DFT results

With r²SCAN+SOC, we obtain for antiperovskite Co₃InN a calculated band gap of 0.00 eV.
With PBEsol, we obtain for intermetallic TaPtAl (space group F-43m, cubic) (remark: without LO-TO splitting) a highest zone-center phonon of 291 cm⁻¹.
Calculations on SrPb₅Te₆ (strontium lead telluride) (space group C2/m, monoclinic) (same cell size and shape as SrSn₅Te₆) with PBEsol (remark: doubtful) yield a mean electronic relative permittivity of 22.50 and a long-wavelength refractive index (mean over directions) of 4.744.
Calculations on intermetallic Co₇In (space group Fm-3m, cubic) with HSE06 (remark: doubtful: the cell isn't fully relaxed) yield a lowest optical phonon at the zone centre (negative if imaginary) of 116.8 cm⁻¹.
With r²SCAN+SOC, we obtain for LaSi₂ (lanthanum silicide) (space group P6/mmm, hexagonal) a volume of 21.7 Å³ per atom.
Calculations on ordered Ga₀.₅Al₀.₅P₀.₅Sb₀.₅ (space group Pmm2, orthorhombic) with PBEsol yield a volume of 24.3 Å³ per atom.
Calculations on intermetallic V₂Rh (space group Fd-3m, cubic) (same cell size and shape as Fe₂Rh) with PBEsol yield a density of states within about 0.2 eV of the Fermi level of 0.445 states/eV per atom.
With GFN1-xTB (tight binding), we obtain for WSSe (space group R3m, rhombohedral) ((0001) biaxial strain, ε = +0.5%) (remark: doubtful: it relaxed to a cell whose proportions differ from the given one's by over 8%) an energy relative to the unstrained cell of 0.616 meV/atom and a mean in-plane stress, positive in tension of 1.097 GPa.
Calculations on intermetallic AuCu₂In (space group Pmmm, orthorhombic) (same cell size and shape as AuAg₂In) with HSE06 yield a density of states within about 0.2 eV of the Fermi level of 0.260 states/eV per atom and a mean Fermi velocity of 13.28 10⁵ m/s.
With r²SCAN, we obtain for LaPdPb₂Si (lanthanum palladium lead silicide) (space group I4mm, tetragonal) a density of states within about 0.2 eV of the Fermi level of 0.262 states/eV per atom.
With PBEsol, we obtain for Zn6S3Te2Se (space group C2) a hole mass (harmonic mean over directions) of 0.271 m_e, a shear modulus (Hill average) of 28.99 GPa, a Young's modulus (Hill average) of 75.63 GPa, a highest zone-centre vibration of the computed cell of 294.2 cm⁻¹, an energy of mixing from Zn2STe and Zn2SSe in the P-4m2 structure of 3.290 meV/atom and a Poisson's ratio (Hill average) of 0.304.
With B1WC, we obtain for CdSnCl₆ (cadmium tin chloride) (space group R-3, rhombohedral) a calculated smallest direct gap of 3.322 eV.